According to HSE06 hybrid DFT, ordered PbZr₀.₇₅Ti₀.₂₅O₃ (space group #6) has a magnetic moment per atom of 0.00 μ_B/atom.

At the r2SCAN meta-GGA level, BeScAlO₄ (space group #62) shows a magnetic moment per atom of 0.00 μ_B/atom.